Computed values

Crystal, Space group, Functional, Result
intermetallic V2Co3Ga, Cmmm, r²SCAN, nearest neighbours (V–Co) 2.42 Å; nearest neighbours (Co–Ga) 2.52 Å
intermetallic NbVMn, Imma, r²SCAN, nearest neighbours (V–V) 2.47 Å; nearest neighbours (V–Mn) 2.48 Å; nearest neighbours (Nb–Mn) 2.88 Å
CrPd12Pt3, P4/mmm, r²SCAN, nearest neighbours (Cr–Pd) 2.73 Å; nearest neighbours (Pd–Pd) 2.73 Å; nearest neighbours (Pd–Pt) 2.76 Å
intermetallic Ca2Pt4CuSn3, P-4m2, r²SCAN, nearest neighbours (Pt–Sn) 2.60 Å; nearest neighbours (Pt–Cu) 2.65 Å; nearest neighbours (Ca–Pt) 3.18 Å
intermetallic ScRh3Ga2, P-3m1, r²SCAN, nearest neighbours (Rh–Ga) 2.60 Å; nearest neighbours (Sc–Rh) 2.64 Å
cesium barium manganese fluoride (CsBa2Mn2F11), I4/mmm, r2SCAN+U, nearest neighbours (Mn–F) 1.87 Å; nearest neighbours (Ba–F) 2.81 Å; nearest neighbours (Cs–F) 3.14 Å
CsPu2O6, P-1, r2SCAN+U, nearest neighbours (Pu–O) 1.88 Å; nearest neighbours (Cs–O) 3.36 Å
lithium thallium indium iodide (LiTlInI3), P21/m, r2SCAN+rVV10, nearest neighbours (Li–I) 2.74 Å; nearest neighbours (In–I) 3.20 Å; nearest neighbours (Tl–I) 3.42 Å
tantalum nickel boride (TaNi2B4), Immm, r²SCAN, nearest neighbours (B–B) 1.76 Å; nearest neighbours (Ni–B) 2.06 Å; nearest neighbours (Ta–B) 2.38 Å
TlSr2AtO6, R3, r²SCAN, nearest neighbours (At–O) 2.14 Å; nearest neighbours (Tl–O) 2.24 Å; nearest neighbours (Sr–O) 2.49 Å
C7H14NNaO9P2, P-1, r2SCAN+rVV10, nearest neighbours (O–H) 0.97 Å; nearest neighbours (C–H) 1.08 Å; nearest neighbours (N–H) 1.08 Å; nearest neighbours (C–C) 1.38 Å; nearest neighbours (C–O) 1.43 Å; nearest neighbours (P–O) 1.49 Å
intermetallic MnRhPdIn, I-4m2, r²SCAN, nearest neighbours (Mn–Pd) 2.74 Å; nearest neighbours (Mn–Rh) 2.74 Å; nearest neighbours (Rh–In) 2.74 Å